| formula | symmetry | case | functional | remark | volume [Å³/atom] |
|---|---|---|---|---|---|
| LuScAsTe | No. 160 | - | PET-OMat-S (machine-learned potential) | - | 24.3 |
| Cu3Au-type Mn3Ge | - | -1.2% uniaxial strain along [001] | r²SCAN | - | 13.5 |
| TaW3Mo4 | No. 47 | +1.5% biaxial strain in the (100) plane | r²SCAN | - | 16.3 |
| ordered BeSn0.5Si0.5P2 | No. 82 | +2% biaxial strain in the (001) plane | r²SCAN | - | 18.7 |
| ordered ZnS0.75Se0.25 | No. 115 | at 16 GPa | PBEsol | - | 17.2 |
| CaSn3Te4 | No. 221 | - | LDA | - | 30.4 |
| ordered Mg0.5Zn0.5Hf0.25Zr1.75 | No. 107 | +3% uniaxial strain along [001] | r²SCAN | - | 21.9 |
| Be2Zn5S5Te2 | No. 160 | - | r²SCANh+SOC | - | 20.6 |
| ordered Zn0.25Hg0.75Se0.5Te0.5 | No. 35 | - | LDA | - | 28.8 |
| MgZr2Rh | P4mm | at 4.5 GPa | optB88-vdW | - | 18.8 |
| InGa6P7 | No. 160 | +2% biaxial strain in the (0001) plane | PBEsol | - | 21.5 |
| RbMgSb | No. 129 | - | r²SCAN | - | 34.1 |
| CaAuAgGe2 | No. 119 | - | HSE06 | - | 20.5 |
| LaSi2TaO8 | No. 119 | - | r²SCAN | - | 11.8 |
| Ba2OsBiO6 | No. 148 | - | MACE-MPA-0 (machine-learned potential) | not the ground state | 15.9 |
| ScAgSi | No. 187 | - | AM05 | - | 17.0 |